WCo3 [R-3m] / SevenNet-l3i5 (machine-learned potential) / formation energy: -0.13 eV/atom
tetragonal CdMgTe2 [P-4m2] / LDA / bulk modulus: 42 GPa